ordered In0.75Ga0.25N in No. 156 | GGA-PBEsol | energy difference ΔE with respect to the Pm phase 19.44 meV/atom
ordered Si0.5Sn0.5 in No. 186 | GFN1-xTB (tight binding) | energy difference ΔE with respect to the Pm phase 194.7 meV/atom